First-principles data

r2SCAN meta-GGA run on indium on the hafnium site near the interface of a-HfO2 on a-InGaZn4O7, 1.1 Å from interface 2 in a-HfO2, coordinated by 6 O (remark: one site in one model; involves a charge at which the stack's own anions bond to each other; not converged with the cell's size; the same calculation in HSE06 missed its lab check) finished: (+1/-1) charge transition level above the VBM of amorphous InGaZn4O7 = 0.51 eV